DFT results

At the r²SCAN level, Ba2FeCo3As4 in Cm shows a bulk modulus of 61 GPa.